When the reaction in which water breaks the Ge-Cl bond of aqueous Ge(OH)3-Cl (associative route in pure H₂O, 3 explicit waters in addition to the reactants) is calculated with B3LYP-D4/C-PCM (remark: this method missed its lab check), the Gibbs energy rise at 25 °C (between the two points that set ωB97M-V's barrier) is 26.7 kJ/mol.
When aqueous Si-N bond scission in Si(NH2)2(OH)-NHSiH3 (a cluster representing silicon nitride) by H3PO4 in the presence of H3O⁺ (3 additional explicit water molecules, 1 M preassociated etchant, associative pathway) is calculated with ωB97M-V/C-PCM//B3LYP-D4 (remark: this method missed its lab check; no saddle was found, so a constrained structure stands in for it), the Gibbs energy of the fourth transition state relative to the separated reactants (Si-N breaks, 25 °C) is -50.3 kJ/mol.
We ran ωB97M-V//ωB97X-D3(BJ) on the gas-phase dissociation RuMeCl2⁻ → RuCl2⁻ + CH3 (remark: not checked against measurements) and found that its dissociation energy at 0 K is 1.75 eV.
We ran CCSD(T)//ωB97X-D3(BJ) on the reaction SeH(SiH3)(g) → SeH(g) + SiH3(g) (remark: not checked against measurements) and found that its bond dissociation energy at 0 K is 3.19 eV.
We ran B2GP-PLYP-D3(BJ)//ωB97X-D3(BJ) on gaseous CHFBrI (name: bromofluoroiodomethane) (remark: not checked against measurements) and found that its adiabatic ionization energy (the cation is rearranged) is 9.63 eV, its vertical electron affinity is 0.05 eV, its adiabatic electron affinity (the anion is in loosely held pieces) is 1.30 eV and its anion vertical detachment energy (the anion is in loosely held pieces) is 3.37 eV.
We ran a collision-limit estimate on PBE0-D3(BJ) on the gas-phase reaction [In(NEt2)3]2 → 2 In(NEt2)3 (remark: not checked against measurements) and found that its log10 of an upper bound on the high-pressure rate constant in s⁻¹ (200 °C) is 4.2, its log10 of an upper bound on the high-pressure rate constant in s⁻¹ (300 °C) is 7.4 and its log10 of an upper bound on the high-pressure rate constant in s⁻¹ (400 °C) is 9.5.
When W(CO)5 adsorbed on W(110) is calculated with rev-vdW-DF2, the net Bader charge on the adsorbate is -3.21 e, the work function change on adsorption (one adsorbate per 1.78 nm²) is 0.25 eV and the highest harmonic wavenumber of the adsorbate is 2019 cm-1.
When PtBaAs in No. 198 (r2SCAN lattice parameters and atomic positions) is calculated with LAK + Boltzmann transport with a constant mean free path (remark: the same calculation in r2SCAN missed its lab check; without dispersion, so weakly bound layers or chains may lie too far apart; the mean Hall coefficient's sign depends on the scattering that is assumed), the ordinary weak-field Hall coefficient at 295 K (negative if electron-like) is 29.9 ×10⁻¹⁰ m³/C.
We ran HSE06 hybrid DFT on germanium at the gallium position (Ge_Ga) in beta-gallia (Wyckoff position 4i, 4-fold coordinated by O at 1.85 Å on average, Δμi = 0 for all elements (elemental references)) (remark: not checked against measurements) and found that its formation energy with Fermi level in mid gap is -0.01 eV, its most stable charge with Fermi level in mid gap is 1 e and its formation energy with Fermi level at valence band top (charge +1) is -2.12 eV.
We ran r2SCAN meta-GGA on a regular Si-O bond near the interface of amorphous SiO2 on amorphous InGaZnO4 (0.1 Å into the amorphous InGaZnO4 from interface 2, total charge 0, reaction: Si-O + H2O → Si-OH + H-O) (remark: one path at one site in one model; not checked against measurements) and found that its forward barrier is 1.55 eV.
We ran r2SCAN+rVV10//rev-vdW-DF2 on the reaction [RhCl(CO)2]2(g) → 2 Rh(s) + 2 C(s) + 2 CO2(g) + Cl2(g) (remark: this method missed its lab check, putting depositions too far uphill) and found that its electronic reaction energy is 0.11 eV, its reaction free energy with each gas at 1 bar (200 °C) is -0.77 eV, its reaction free energy with each gas at 1 bar (300 °C) is -0.95 eV and its reaction free energy with each gas at 1 bar (400 °C) is -1.11 eV.
We ran r2SCAN with HSE06 band edges on manganese at the aluminum position (Mn_Al) in ordered In0.125Al0.875N in No. 8 (ordered compound, not a random alloy, Wyckoff site 4b, 4 × N at d_avg = 1.90 Å) (remark: less sure for a partly filled d or f shell; the host's gap may be too narrow; this method missed its lab check) and found that its transition level above valence band (+2/+1) is 0.93 eV, its transition level below conduction band (+2/+1) is 3.61 eV, its transition level above valence band (+1/0) is 1.56 eV, its transition level below conduction band (+1/0) is 2.97 eV, its transition level above valence band (0/-1) is 2.59 eV and its transition level below conduction band (0/-1) is 1.94 eV.
We ran HSE06 hybrid DFT on C on N's site in wurtzite GaN in P63mc and found that its distance from the C atom to its nearest neighbour, Ga (charge +1) is 1.99 Å, its displacement of the C atom from the lattice site (charge +1) is 0.06 Å, its distance from the C atom to its nearest neighbour, Ga (charge 0) is 1.96 Å, its displacement of the C atom from the lattice site (charge 0) is 0.05 Å, its distance from the C atom to its nearest neighbour, Ga (charge -1) is 1.92 Å and its displacement of the C atom from the lattice site (charge -1) is 0.00 Å.
When the gas-phase reaction CH3CHNCH3 → CH3CHN + CH3 is calculated with a collision-limit estimate on PBE0-D3(BJ) with Lindemann falloff (remark: not checked against measurements), the log10 of an upper bound on the rate constant in s⁻¹ (300 °C, in 100 Pa of N2) is -9.2.
When the etch step (*N)SiF3 + HF(g) → *NH + SiF4(g) (HF breaking the last Si-N back bond; once the site has reacted with 2 HF) on non-crystalline Si3N4 with areal densities of 4.3 fluorine atoms/nm² and 4.3 NH groups/nm² (Si site with initial Si-F bond lengths of 1.57, 1.58 and 1.58 Å and Si-N of 1.67 Å, cleavage of the 1.67 Å bond, 1.16 nm² surface cell) is calculated with r2SCAN+rVV10 (remark: its edge-sharing tetrahedra may be unusually reactive; one patch of a glass that a learned potential made; one site of one small amorphous model; the surface is metastable, as it has a lower form), the zero-point correction to the reaction energy (from the separated reactants to the separated products) is 0.08 eV.
We ran B3LYP-D4/C-PCM with no outer waters on [CrO3Cl2]2- in aqueous media (trigonal-bipyramidal coordination, total spin 0) and found that its highest harmonic wavenumber is 976 cm-1.
We ran r2SCAN + transition-state theory on a-In-Ga-Zn-O (In:Ga:Zn = 3:2:1) containing an H_i defect (simulation cell of 174 atoms, sample ID 4) (remark: a learned potential made the glass; the activation energy is too high, to judge by measurements) and found that its log10 of the defect's diffusivity in cm²/s (charge +1, at 100 °C) is -17.0, its log10 of the defect's diffusivity in cm²/s (charge +1, at 200 °C) is -13.9, its log10 of the defect's diffusivity in cm²/s (charge +1, at 300 °C) is -11.9 and its log10 of the defect's diffusivity in cm²/s (charge +1, at 400 °C) is -10.5.
We ran r2SCAN+rVV10 on Ag adatom on a free-standing 1H-MoS2 monolayer containing a single top-layer S vacancy (transition state for permeation through the layer) and found that its deformation energy of the sheet is 6.00 eV.
When an O atom (bonded to C, and to Si of the surface) of intact adsorbed COS on bare CoSi2(111), ending in a Si-Co-Si trilayer (coverage 0.91 per nm²) is calculated with r2SCAN ΔSCF on r2SCAN+rVV10 geometries (remark: not checked against measurements; at best metastable, as a reacted form is lower), the core-level O 1s binding-energy shift (relative to O bonded to C in gaseous COS, after adding the adsorbate-free surface's work function) is -3.55 eV, the initial-state part of the O 1s shift (relative to O bonded to C in gaseous COS, after adding the adsorbate-free surface's work function) is -0.04 eV and the final-state (screening) part of the O 1s shift (relative to O bonded to C in gaseous COS, after adding the adsorbate-free surface's work function) is -3.51 eV.
When Ia-3 In2O3 containing 1.9×10²¹ Al atoms/cm³ in place of 6.25% of the In atoms (uncharged dopants in a regular array, each next to 6 oxygen atoms, r2SCAN lattice as before doping, point symmetry -3 at the dopant, SOC ignored) is calculated with HSE06 on r2SCAN geometries (remark: not checked against measurements; another form is close in energy, and other methods may prefer it), the number of free carriers per dopant in the host's bands is 0.00 and the calculated gap between the doped cell's filled and empty bands (at the sampled k-points) is 2.541 eV.
When the Si–C bond-breaking reaction of Si(CH2SiH3)2(OH)-CH2SiH3 (a cluster modeling SiC or SiCO) with OH⁻ in water (extra explicit waters: 3, etchant: 1 M, mechanism: associative) is calculated with PBE0-D3(BJ)/SMD//B3LYP-D4 (remark: this method missed its lab check), the Gibbs energy of the reactant complex relative to the separated reactants (25 °C) is -3.1 kJ/mol, the Gibbs energy of the first transition state relative to the separated reactants (Si-O forms, 25 °C) is 71.6 kJ/mol, the Gibbs energy of the intermediate relative to the separated reactants (adduct, 25 °C) is 55.3 kJ/mol, the Gibbs energy of the second transition state relative to the separated reactants (Si-C breaks and H transfer, 25 °C) is 122.9 kJ/mol and the Gibbs energy of the product complex relative to the separated reactants (25 °C) is -72.7 kJ/mol.
We ran ωB97M-V/SMD//B3LYP-D4 on the aqueous cleavage of the Si-N bond of Si(OH)2-NH in the ring Si(OH)2NH(SiH2NH)2 (a cluster model of silicon nitride) by water (+3 explicit H2O, pure H2O, direct, no adduct) (remark: this method missed its lab check; ωB97M-V's Si-N barriers are far below those from measured etch rates) and found that its Gibbs energy barrier at 25 °C (largest rise from the reactants or any minimum reached first) is 93.6 kJ/mol and its log10 of the Eyring rate per bond in s⁻¹ (25 °C, in pure water) is -3.6.
When the etch step (*Ge)2(*GeH)Si(OH) + H2O(g) + H2O(g) → (*Ge)2Si(OH)2 + *GeH2 + H2O(g) (H2O breaking the Si-Ge dimer bond, with a second H2O as the proton's relay) on H/Si0.5Ge0.5(100)-(2×1) at a coverage of one H on each dimer atom (at the Si atom initially bonded to one O (1.66 Å) and three Ge (2.39, 2.39, 2.46 Å), 2.46 Å bond cleaved, 1.22 nm² surface cell) is calculated with HSE06-D3(BJ)//r2SCAN+rVV10 (remark: not checked against measurements; one random arrangement of the alloy), the co-adsorption energy of both molecules before reaction (negative if bound) is -0.87 eV, the reaction energy (from the separated reactants to the separated products) is -0.87 eV, the reaction energy (from the separated reactants to the separated products, at the best site found) is -0.92 eV, the reaction energy (from the separated reactants to the adsorbed products, before desorption) is -1.08 eV and the desorption energy of the gaseous product is 0.21 eV.
When the etch step (*Ge)2SiF2 + F2(g) → (*Ge)SiF3 + *GeF (F2 breaking the Si-Ge back bond; once the site has reacted with 1 F2; Ge in place of three of the site's Si neighbours) on (2×1)-reconstructed Si(100) carrying one F on every dimer atom (in-plane supercell area: 1.18 nm2) is calculated with r2SCAN+rVV10 (remark: a ligand bridges two atoms, which the equation doesn't show), the zero-point correction to the reaction energy (from the separated reactants to the product) is 0.07 eV.
When a silver interstitial defect (Ag_i) in B-tantalum(V) oxide in No. 15 (optimal growth conditions for doping, Ag at 0 eV on a chemical-potential scale where the pure element is 0) is calculated with r2SCAN with HSE06 band edges (remark: a lower state may be missing; an unsure finite-size correction; not checked against measurements), the formation energy with Fermi level at valence band top (charge +5) is -4.64 eV and the formation energy with Fermi level at valence band top (charge +4) is -4.18 eV.
We ran ωB97X-D3(BJ) on gaseous RuOBr⁺ (singlet, cation of: bromooxoruthenium) (remark: a ground state's spin is unsure) and found that its zero-point energy is 0.105 eV.
When the gas-phase dissociative ionization e⁻ + CoF2Cl → CoF2 + Cl⁺ + 2 e⁻ is calculated with r2SCAN-D4//ωB97X-D3(BJ) (remark: not checked against measurements), the thermochemical threshold energy at 0 K is 15.75 eV.
When a bilayer of H-MoSTe (S-Mo-Te from the bottom) on WSe2 sliding from AbA BcB to AbA CaC stacking (sites lettered from the bottom, anions in capitals, strained to a common lattice) is calculated with HSE06-D3(BJ) on r2SCAN+rVV10 geometries (remark: not checked against measurements), the change in the electrostatic potential step (vacuum above minus below) is 125.7 mV and the switchable 2D polarization (half the magnitude of the change in the vertical dipole per area) is 0.556 pC/m.
When the reaction Si-O + HBr → Si-Br + H-O of one molecule with one Si-O bond in Si27C18O45H54 model of porous organosilicate glass (SiCOH) with two methyls for every three silicon atoms (single site chosen for a low-energy transition state: bond length 1.64 Å, Si under attack with 3 O and 1 C neighbors, departing O with 2 Si neighbors and a bond angle of 128°) is calculated with r2SCAN+rVV10 (remark: the glass is a bond-switching model), the calculated gap of the cell at Γ (before the molecule comes) is 6.33 eV, the calculated gap of the cell at Γ (with the molecule beside it, before it reacts) is 6.14 eV, the calculated gap of the cell at Γ (at the transition state) is 5.07 eV and the calculated gap of the cell at Γ (in the product) is 6.03 eV.
When interstitial Cl in Pt2Al3 in P-3m1 is calculated with RPBE (remark: not checked against measurements; a host atom left its site as it relaxed), the formation energy relative to that of Cl's most stable site (extreme Pt-rich limit, where a native defect costs no energy) is 0.36 eV, the formation energy relative to that of Cl's most stable site (extreme Al-rich limit, where a native defect costs no energy) is 2.15 eV and the formation energy relative to that of Cl's most stable site (chemical potentials midway between their two extremes) is 0.98 eV.
We ran r2SCAN meta-GGA on hydrogen segregated at the Cu(111)∥Al-terminated wz-AlN(0001) coincidence interface (one impurity atom per 0.72 nm², near-coincidence match of 13:9 surface cells, in-plane rotation 13.9°, misfit accommodated by straining AlN -2.2% and -2.2%) (remark: not checked against measurements; an idealized interface, with no sites tried inside the AlN; the conductor would break within itself first; includes a transfer of charge that parted faces wouldn't have) and found that its free-surface segregation energy from an interstitial site in bulk Cu (negative if bound) (solute on the AlN fracture surface) is -1.39 eV.
We ran r2SCAN with semicore states on an O atom (bonded to 2 In and 1 Ga at 1.83 to 2.19 Å) in low-density a-InGaZnO4 model with ρ = 5.24 g·cm⁻³ (no defects, quench #4) (remark: such values missed their lab check; a learned potential made the glass) and found that its quadrupole coupling C_Q of ¹⁷O is 3.32 MHz.